First-principles data

Formula; Symmetry; System; Method; Remark; Highest Γ-point phonon frequency [cm⁻¹]
Cu₂Ni₃Pt; P3̄m1, trigonal; -; DFT-PBEsol; without LO-TO splitting; 278
C₅H₈F₄N₂O; C2/c, monoclinic; -; r2SCAN+D3(BJ); without LO-TO splitting; 3116
alpha-UH₂O₄; -; -; DFT-r2SCAN; without LO-TO splitting; 3524
octafluoronaphthalene (C₁₀F₈); -; under an applied pressure of 1 GPa; PET-OMat-S+D3(BJ) (machine-learned potential); without LO-TO splitting; 1611
Sr3ZnSb2O9; P-3m1; -; PET-OMat-S (machine-learned potential); without LO-TO splitting; 752
Al2AsSb; R3m; -; DFT-PBEsol; without LO-TO splitting; 362
Pb₂Ag₂La; I4/mmm, tetragonal; -; PET-MAD-S 1.6 (machine-learned potential); without LO-TO splitting; 134
Cu₂PtMn; P4/mmm, tetragonal; -; DFT-PBEsol; without LO-TO splitting; 248
Hg4STe3; P-43m; -; Stillinger-Weber (force field); without LO-TO splitting; 321
Hf4SnBN4; I4/m; -; MACE-MPA-0 (machine-learned potential); without LO-TO splitting; 561
Pb₂GeS₃; Amm2, orthorhombic; -; SevenNet-0 (machine-learned potential); without LO-TO splitting; 282
Ir₄La₂Si₄ON; P4/mmm, tetragonal; -; MACE-MPA-0 (machine-learned potential); without LO-TO splitting; 889